{"compound": "WB2 on GaAs(001)", "method": "r2SCAN with HSE06 band edges", "remark": "this method failed its lab check", "barrier height ΦBn [eV]": 0.48, "barrier height ΦBp [eV]": 0.75}
{"compound": "B impurity on a mixed (Ge,Si) site at the interface between NiSi0.5Ge0.5(10-1) and Si0.5Ge0.5(111)", "system": "1.88 x 10^14 cm^-2", "method": "HSE06", "remark": "the Fermi level reaches a band edge; an idealized interface; the same calculation in r2SCAN failed its lab check", "ΦBn [eV]": 0.96, "Schottky barrier height to p-type material, φBp [eV]": -0.04}
{"compound": "film of ZrSiSe (001) on Lu2O3 (100)", "method": "r2SCAN+rVV10 with HSE06 band edges", "remark": "this method failed a lab check: a barrier's change between two metals on one substrate", "barrier height ΦBn [eV]": 2.37, "barrier height ΦBp [eV]": 3.34}
{"compound": "P3112 V6C5(0001) on Pbcn CaB2O4(101)", "method": "r2SCAN+rVV10 with HSE06 band edges", "remark": "this method failed a lab check: a barrier's change between two metals on one substrate", "barrier height ΦBn [eV]": 3.12, "barrier height ΦBp [eV]": 4.10}
{"compound": "Ta2AlC on Si(111)", "method": "r2SCAN with HSE06 band edges", "remark": "this method failed its lab check", "barrier height ΦBn [eV]": 0.22, "barrier height ΦBp [eV]": 0.90}
{"compound": "Ca5Si3 on a Si (110) substrate, with interfacial Sr", "method": "r2SCAN with HSE06 band edges", "remark": "this method failed its lab check", "barrier height ΦBn [eV]": 0.58, "barrier height ΦBp [eV]": 0.54}
{"compound": "Al0.8Dy0.2O1.5/Ge gate stack", "method": "r2SCAN with hybrid band edges", "remark": "a learned potential made the glass; this method failed its lab check; 4f levels left out", "electron tunneling barrier [eV]": 2.745, "hole tunneling barrier [eV]": 3.46}
{"compound": "film of ScGe2 (010) on VS4 (11-1)", "method": "r2SCAN+rVV10 with HSE06 band edges", "remark": "this method failed a lab check: a barrier's change between two metals on one substrate", "barrier height ΦBn [eV]": 0.80, "barrier height ΦBp [eV]": 0.76}
{"compound": "N substituting for Si at the TiSi(001)/Si(111) interface", "system": "1.95 x 10^14 cm^-2", "method": "r2SCAN", "remark": "another sort of site lies lower; a lone dopant may differ; an idealized interface; this method failed its lab check", "ΦBn [eV]": 0.11, "Schottky barrier height to p-type material, φBp [eV]": 0.66}
{"compound": "Be5Au on InGaAs2(110)", "method": "r2SCAN with HSE06 band edges", "remark": "this method failed its lab check", "barrier height ΦBn [eV]": -0.05, "barrier height ΦBp [eV]": 0.57}
{"compound": "Nb3Au2 on a diamond (110) substrate", "method": "r2SCAN with HSE06 band edges", "remark": "this method failed its lab check", "barrier height ΦBn [eV]": 4.36, "barrier height ΦBp [eV]": 0.94}
{"compound": "Tl (0001) in contact with Li-terminated γ-LiAlO2-structured LiAlO2 (101)", "method": "r2SCAN+rVV10 with HSE06 band edges", "barrier height ΦBn [eV]": 2.86}